Calculated properties

crystal	symmetry	system	theory	electronic density of states near the Fermi level (within about 0.4 eV) [states/eV per atom]
hexagonal LaNiGe	P63/mmc	V(La)⁰, 24 atoms per supercell	HSEsol	0.698
tetragonal Nb3Al5	P4/mmm	-	r²SCAN+SOC	0.400
orthorhombic Ag3TeSe4	Pmn21	-	r²SCAN	0.417
C54 titanium disilicide	-	Li(Ti), 25% Li doping	LDA (VWN)	0.387